DFT results

Ba2CaMgAl2F14 [C2/c] by r²SCAN => mean Bader charge (Ba) 1.77 e, mean Bader charge (Ca) 1.70 e, mean Bader charge (Mg) 1.80 e, mean Bader charge (Al) 2.63 e, mean Bader charge (F) -0.88 e
Na5MoO5 [C2/m] by r2SCAN+U => mean Bader charge (Na) 0.85 e, mean Bader charge (Mo) 2.60 e, mean Bader charge (O) -1.37 e
FeIn2S4 [I-42m] by r2SCAN+rVV10 => mean Bader charge (Fe) 1.07 e, mean Bader charge (In) 1.32 e, mean Bader charge (S) -0.93 e
Sr3Pd2Au2Ge4 [Immm] by r²SCAN => mean Bader charge (Sr) 1.42 e, mean Bader charge (Pd) -0.90 e, mean Bader charge (Au) -0.69 e, mean Bader charge (Ge) -0.27 e
Mg2VRh3 [P4/mmm] by r²SCAN => mean Bader charge (Mg) 1.58 e, mean Bader charge (V) 1.22 e, mean Bader charge (Rh) -1.46 e
Sr2PtGa3 [Fmmm] by r²SCAN => mean Bader charge (Sr) 1.40 e, mean Bader charge (Pt) -1.47 e, mean Bader charge (Ga) -0.44 e
Na6CaCl8 [Fm-3m] by r²SCAN => mean Bader charge (Na) 0.89 e, mean Bader charge (Ca) 1.58 e, mean Bader charge (Cl) -0.86 e
MgO6H12I8 [P-1] by r2SCAN+rVV10 => mean Bader charge (Mg) 1.79 e, mean Bader charge (O) -1.27 e, mean Bader charge (H) 0.61 e, mean Bader charge (I) -0.18 e